DFT results

r2SCAN with semicore states gives an O atom (bonded to 1 In, 1 Ga and 2 Zn at 1.90 to 2.30 Å) in amorphous InGaZnO₄ generated with a cooling rate of 3 K/ps (pristine structure from quench run 3) (remark: such values missed their lab check; a learned potential made the glass) a ¹⁷O QCC (C_Q) of -3.22 MHz.